crystal & system & functional & remark & vertical ionization energy [eV] & adiabatic ionization energy [eV] & adiabatic electron affinity [eV] & anion vertical detachment energy [eV] \\
\hline
gaseous TeMe(CF3) & name: methyl(trifluoromethyl)tellurium & ωB97M-V//ωB97X-D3(BJ) & not checked against measurements & 8.76 & 8.62 & 0.44 & 1.66 \\